Simulation summary

compound, space group, case, theory, remark, "bond distance r_Ga–N (bond with the largest elongation, shear strain 35%) [Å]", "bond distance r_Ga–N (bond with the largest elongation, shear strain 36.8%) [Å]", "bond distance r_Ga–N (bond with the largest elongation, shear strain 38.5%) [Å]", "bond distance r_Ga–N (bond with the largest elongation, shear strain 39.4%) [Å]"
hexagonal gallium(III) nitride, P63mc, "wurtzite structure, in shear on (11-20) along [0001], other stresses relaxed", r²SCAN, past the first instability in r2SCAN, 2.099, 2.109, 2.125, 2.128